Calculated properties

Task: estimate the rev-vdW-DF2 result for NiGe2F6 (#12).
Answer: ⟨d⟩ from the Ni site to its 4 NNs 2.012 Å

Q: What does r²SCAN+rVV10 give for NiSeBr (C2/m)?
A: The ⟨d⟩ from the Ni site to its 4 NNs is 2.325 Å.

Task: estimate the r2SCAN meta-GGA result for Sr3CaNi4O8 (Pm).
Answer: ⟨d⟩ from the Ni site to its 4 NNs 2.068 Å

Task: estimate the r2SCAN meta-GGA result for the nickel copper sulfide NiCu4S5 (#82) (remark: doubtful).
Answer: ⟨d⟩ from the Ni site to its 4 NNs 2.152 Å